V-doped Ge (Fd-3m, 3.4×10²⁰ cm⁻³, 0.781 at.% substitutional V), neutral dopants in a periodic supercell, undoped r2SCAN lattice parameters, without SOC, CBM taken at L by TASK on r2SCAN geometries (remark: the same calculation in HSE06 missed its lab check) -> optical bandgap increase with E_F lowered rigidly in the undoped host bands to give the same hole count 0.450 eV, rigid-band optical mass of the undoped host at the same hole density 0.249 m_0, unscreened plasma energy of the undoped host in the rigid-band approximation at the same hole concentration 1.38 eV